r²SCAN+rVV10 run on NaSrAs in P-62m, at 600 kelvin finished: a-axis lattice thermal conductivity = 1.3 W/(m K), κ_lat (b axis) = 1.3 W/(m K), lattice thermal conductivity along [001] = 1.6 W/(m K)
r²SCAN+U run on NiFeO(PO4) in Pnma, at 300 K finished: lattice thermal conductivity κL = 4.9 W/(m K), isotopically pure lattice thermal conductivity = 4.9 W/(m K), lattice thermal conductivity at a grain size of 100 nm = 3.5 W/(m K), lattice thermal diffusivity αL = 1.9 mm²/s, isochoric heat capacity per unit volume = 2.63 MJ/(m³ K), anharmonic phonon line width in % of frequency (heat-capacity-weighted average) = 2.1
DFT (r2SCAN) run on GaGeO3 in P-31m, at 300 kelvin finished: a-axis lattice thermal conductivity = 30 W/(m K), κ_lat (b axis) = 30 W/(m K), lattice thermal conductivity along [001] = 20 W/(m K)
DFT (r2SCAN) run on YMgGaS4 in Imma, at 300 kelvin finished: lattice thermal conductivity κL = 5.9 W/(m K), isotopically pure lattice thermal conductivity = 6.0 W/(m K), lattice thermal conductivity at a grain size of 100 nm = 3.2 W/(m K), lattice thermal diffusivity αL = 3.4 mm²/s, isochoric heat capacity per unit volume = 1.74 MJ/(m³ K), anharmonic phonon line width in % of frequency (heat-capacity-weighted average) = 2.0
DFT (r2SCAN) run on antifluorite magnesium silicide, at 300 kelvin finished: lattice thermal conductivity κL = 12 W/(m K), isotopically pure lattice thermal conductivity = 14 W/(m K), lattice thermal conductivity at a grain size of 100 nm = 8.5 W/(m K), lattice thermal diffusivity αL = 7.1 mm²/s, isochoric heat capacity per unit volume = 1.75 MJ/(m³ K), anharmonic phonon line width in % of frequency (heat-capacity-weighted average) = 1.4; vs observed: thermal conductivity 7.9 W/(m K) (298 K, lattice part)
r²SCAN+U run on ScGeMoO6 in P4_2nm, at 300 kelvin finished: a-axis lattice thermal conductivity = 11 W/(m K), κ_lat (b axis) = 11 W/(m K), lattice thermal conductivity along [001] = 11 W/(m K)
DFT (r2SCAN) run on RbLiU2S5 in I4/mcm, at 300 K finished: a-axis lattice thermal conductivity = 2.2 W/(m K), κ_lat (b axis) = 2.2 W/(m K), lattice thermal conductivity along [001] = 1.3 W/(m K)
r²SCAN+rVV10 run on BiAsTeSe2 in R3m, at 300 kelvin finished: lattice thermal conductivity κL = 1.4 W/(m K), isotopically pure lattice thermal conductivity = 1.4 W/(m K), lattice thermal conductivity at a grain size of 100 nm = 1.1 W/(m K), lattice thermal diffusivity αL = 0.98 mm²/s, isochoric heat capacity per unit volume = 1.46 MJ/(m³ K), anharmonic phonon line width in % of frequency (heat-capacity-weighted average) = 5.7
DFT (r2SCAN) run on orthorhombic cadmium diphosphide, at 600 kelvin finished: a-axis lattice thermal conductivity = 4.0 W/(m K), κ_lat (b axis) = 3.9 W/(m K), lattice thermal conductivity along [001] = 4.6 W/(m K)
r²SCAN+rVV10 run on Sr2Ca2Bi2O in I4/mmm, at 300 kelvin finished: a-axis lattice thermal conductivity = 4.0 W/(m K), κ_lat (b axis) = 4.0 W/(m K), lattice thermal conductivity along [001] = 1.4 W/(m K)
DFT (r2SCAN) run on Ba2ZrTiO6 in Fm-3m, at 300 kelvin finished: lattice thermal conductivity κL = 6.0 W/(m K), isotopically pure lattice thermal conductivity = 6.0 W/(m K), lattice thermal conductivity at a grain size of 100 nm = 4.9 W/(m K), lattice thermal diffusivity αL = 2.4 mm²/s, isochoric heat capacity per unit volume = 2.49 MJ/(m³ K), anharmonic phonon line width in % of frequency (heat-capacity-weighted average) = 3.2
r²SCAN+rVV10 run on Mn2Ga2S5 in P-3m1, at 300 K finished: lattice thermal conductivity κL = 4.8 W/(m K), isotopically pure lattice thermal conductivity = 4.9 W/(m K), lattice thermal conductivity at a grain size of 100 nm = 3.1 W/(m K), lattice thermal diffusivity αL = 2.5 mm²/s, isochoric heat capacity per unit volume = 1.90 MJ/(m³ K), anharmonic phonon line width in % of frequency (heat-capacity-weighted average) = 3.5